| formula | space group | functional | calculated bandgap energy [eV] |
|---|---|---|---|
| ZrVC$_{2}$ | P4/mmm | PW91 | 0.00 |